Simulation summary

At the r2SCAN+rVV10 level, bare SrO-terminated tetragonal SrTiO3(001) after adsorption of 14.9 HCl per nm² (1.21 nm² supercell) (remark: a lower structure may exist; a rebuilt layer, which a real surface needn't reach; from a provisional projection) shows a mean Cl–Sr pair ICOHP for added Cl located more than 0.6 Å below the topmost of its 3 bonded Sr of -0.76 eV and an avg. Cl-Sr ICOBI bond order (added Cl bonded to 3 Sr, ≥1 of them over 0.6 Å above it) of 0.10.